First-principles data

Within HSE06 hybrid DFT, Ti on W's site in free-standing monolayer WSSe (Janus 2H) (remark: such sites, shapes and spins missed their lab check) is found to have an atomic charge of Ti by Bader partitioning, total charge -1 of 1.65 e, a total magnetic moment (spin only) in charge state -2 of 0.0 μ_B, a shortest Ti–S interatomic distance at charge -2 of 2.41 angstrom and an atomic charge of Ti by Bader partitioning, total charge -2 of 1.64 e.